Calculated properties

Formula	System	Method	Remark	E_rel of the initial state (ref. neutral DB alone, H₂(g) and one hole at the Si VB edge) [eV]
a Si dangling bond (backed by two O and one Si) near the interface of SiO2 on Si(111)	1.4 Å into the amorphous SiO2 from interface 1, total charge +1, reaction: Si-H + H in a bond of the channel → bare Si + H2	HISS	one path at one site in one model; the reactants have a lower arrangement; the same calculation in HSE06 missed its lab check	-1.16